Computed values

ScNb5Cu3 [No. 129], spin-orbit: if heavy / r2SCAN / logarithmic mean energy of the phonons that couple in r2SCAN, with any correction for spin-orbit coupling 13.3 meV / London penetration depth without defects in r2SCAN, with any correction for spin-orbit coupling 56 nm / coherence length without defects in r2SCAN, with any correction for spin-orbit coupling 36 nm / spread of the superconducting gap over the Fermi surface in r2SCAN, with any correction for spin-orbit coupling 64 % / product of λ and the phonons' mean square energy in r2SCAN, with any correction for spin-orbit coupling 259 meV²
Ni3ZnN [Pm-3m], spin-orbit: if heavy / r2SCAN / logarithmic mean energy of the phonons that couple in r2SCAN, with any correction for spin-orbit coupling 15.1 meV / London penetration depth without defects in r2SCAN, with any correction for spin-orbit coupling 75 nm / coherence length without defects in r2SCAN, with any correction for spin-orbit coupling 22 nm / spread of the superconducting gap over the Fermi surface in r2SCAN, with any correction for spin-orbit coupling 83 % / product of λ and the phonons' mean square energy in r2SCAN, with any correction for spin-orbit coupling 490 meV²
Nb2CH [No. 166], spin-orbit: if heavy / r2SCAN / logarithmic mean energy of the phonons that couple in r2SCAN, with any correction for spin-orbit coupling 28.7 meV / London penetration depth without defects in r2SCAN, with any correction for spin-orbit coupling 45 nm / coherence length without defects in r2SCAN, with any correction for spin-orbit coupling 233 nm / spread of the superconducting gap over the Fermi surface in r2SCAN, with any correction for spin-orbit coupling 75 % / product of λ and the phonons' mean square energy in r2SCAN, with any correction for spin-orbit coupling 1033 meV² / thermodynamic critical field at 0 K 25 mT
Li3BO [No. 166], spin-orbit: if heavy / r2SCAN / logarithmic mean energy of the phonons that couple in r2SCAN, with any correction for spin-orbit coupling 56.9 meV / London penetration depth without defects in r2SCAN, with any correction for spin-orbit coupling 99 nm / coherence length without defects in r2SCAN, with any correction for spin-orbit coupling 66 nm / spread of the superconducting gap over the Fermi surface in r2SCAN, with any correction for spin-orbit coupling 171 % / product of λ and the phonons' mean square energy in r2SCAN, with any correction for spin-orbit coupling 2215 meV²
Y7In2CN4 [No. 164], spin-orbit: if heavy / r2SCAN / logarithmic mean energy of the phonons that couple in r2SCAN, with any correction for spin-orbit coupling 9.4 meV / London penetration depth without defects in r2SCAN, with any correction for spin-orbit coupling 68 nm / coherence length without defects in r2SCAN, with any correction for spin-orbit coupling 6513 nm / spread of the superconducting gap over the Fermi surface in r2SCAN, with any correction for spin-orbit coupling 276 % / product of λ and the phonons' mean square energy in r2SCAN, with any correction for spin-orbit coupling 142 meV²
La2InH [No. 129], spin-orbit: if heavy / r2SCAN / logarithmic mean energy of the phonons that couple in r2SCAN, with any correction for spin-orbit coupling 9.1 meV / product of λ and the phonons' mean square energy in r2SCAN, with any correction for spin-orbit coupling 174 meV²
Sc7S8 [No. 225], spin-orbit: if heavy / r2SCAN / logarithmic mean energy of the phonons that couple in r2SCAN, with any correction for spin-orbit coupling 21.3 meV / London penetration depth without defects in r2SCAN, with any correction for spin-orbit coupling 52 nm / coherence length without defects in r2SCAN, with any correction for spin-orbit coupling 1368 nm / product of λ and the phonons' mean square energy in r2SCAN, with any correction for spin-orbit coupling 232 meV²
Y6Al2O [No. 225], spin-orbit: if heavy / r2SCAN / logarithmic mean energy of the phonons that couple in r2SCAN, with any correction for spin-orbit coupling 14.4 meV / London penetration depth without defects in r2SCAN, with any correction for spin-orbit coupling 77 nm / coherence length without defects in r2SCAN, with any correction for spin-orbit coupling 176 nm / spread of the superconducting gap over the Fermi surface in r2SCAN, with any correction for spin-orbit coupling 50 % / product of λ and the phonons' mean square energy in r2SCAN, with any correction for spin-orbit coupling 210 meV²
V6CoGa [No. 200], spin-orbit: if heavy / r2SCAN / logarithmic mean energy of the phonons that couple in r2SCAN, with any correction for spin-orbit coupling 23.4 meV / London penetration depth without defects in r2SCAN, with any correction for spin-orbit coupling 95 nm / coherence length without defects in r2SCAN, with any correction for spin-orbit coupling 5 nm / spread of the superconducting gap over the Fermi surface in r2SCAN, with any correction for spin-orbit coupling 25 % / product of λ and the phonons' mean square energy in r2SCAN, with any correction for spin-orbit coupling 741 meV² / thermodynamic critical field at 0 K 495 mT
LiCdIn2 [P4/mmm], spin-orbit: if heavy / r2SCAN / logarithmic mean energy of the phonons that couple in r2SCAN, with any correction for spin-orbit coupling 9.5 meV / London penetration depth without defects in r2SCAN, with any correction for spin-orbit coupling 28 nm / coherence length without defects in r2SCAN, with any correction for spin-orbit coupling 977 nm / spread of the superconducting gap over the Fermi surface in r2SCAN, with any correction for spin-orbit coupling 21 % / product of λ and the phonons' mean square energy in r2SCAN, with any correction for spin-orbit coupling 97 meV²
ordered Ga0.4Al0.6 [No. 166], spin-orbit: if heavy / r2SCAN / logarithmic mean energy of the phonons that couple in r2SCAN, with any correction for spin-orbit coupling 16.0 meV / London penetration depth without defects in r2SCAN, with any correction for spin-orbit coupling 24 nm / coherence length without defects in r2SCAN, with any correction for spin-orbit coupling 446 nm / spread of the superconducting gap over the Fermi surface in r2SCAN, with any correction for spin-orbit coupling 45 % / product of λ and the phonons' mean square energy in r2SCAN, with any correction for spin-orbit coupling 283 meV²
NiBe6 [No. 148], spin-orbit: if heavy / r2SCAN / logarithmic mean energy of the phonons that couple in r2SCAN, with any correction for spin-orbit coupling 30.1 meV / London penetration depth without defects in r2SCAN, with any correction for spin-orbit coupling 33 nm / coherence length without defects in r2SCAN, with any correction for spin-orbit coupling 274 nm / spread of the superconducting gap over the Fermi surface in r2SCAN, with any correction for spin-orbit coupling 51 % / product of λ and the phonons' mean square energy in r2SCAN, with any correction for spin-orbit coupling 1104 meV²
NaC6 [Pmmm], spin-orbit: if heavy / r2SCAN / logarithmic mean energy of the phonons that couple in r2SCAN, with any correction for spin-orbit coupling 54.1 meV / London penetration depth without defects in r2SCAN, with any correction for spin-orbit coupling 53 nm / coherence length without defects in r2SCAN, with any correction for spin-orbit coupling 12 nm / spread of the superconducting gap over the Fermi surface in r2SCAN, with any correction for spin-orbit coupling 65 % / product of λ and the phonons' mean square energy in r2SCAN, with any correction for spin-orbit coupling 8726 meV²
Nb13Ge3 [No. 202], spin-orbit: if heavy / r2SCAN / logarithmic mean energy of the phonons that couple in r2SCAN, with any correction for spin-orbit coupling 18.4 meV / London penetration depth without defects in r2SCAN, with any correction for spin-orbit coupling 102 nm / coherence length without defects in r2SCAN, with any correction for spin-orbit coupling 7 nm / spread of the superconducting gap over the Fermi surface in r2SCAN, with any correction for spin-orbit coupling 46 % / product of λ and the phonons' mean square energy in r2SCAN, with any correction for spin-orbit coupling 477 meV²
Mo2CH [No. 166], spin-orbit: if heavy / r2SCAN / logarithmic mean energy of the phonons that couple in r2SCAN, with any correction for spin-orbit coupling 29.4 meV / London penetration depth without defects in r2SCAN, with any correction for spin-orbit coupling 43 nm / coherence length without defects in r2SCAN, with any correction for spin-orbit coupling 33 nm / spread of the superconducting gap over the Fermi surface in r2SCAN, with any correction for spin-orbit coupling 49 % / product of λ and the phonons' mean square energy in r2SCAN, with any correction for spin-orbit coupling 1495 meV² / thermodynamic critical field at 0 K 173 mT
Ca2Tc6Zn7 [No. 157], spin-orbit: if heavy / r2SCAN / logarithmic mean energy of the phonons that couple in r2SCAN, with any correction for spin-orbit coupling 16.1 meV / London penetration depth without defects in r2SCAN, with any correction for spin-orbit coupling 66 nm / coherence length without defects in r2SCAN, with any correction for spin-orbit coupling 1107 nm / product of λ and the phonons' mean square energy in r2SCAN, with any correction for spin-orbit coupling 154 meV²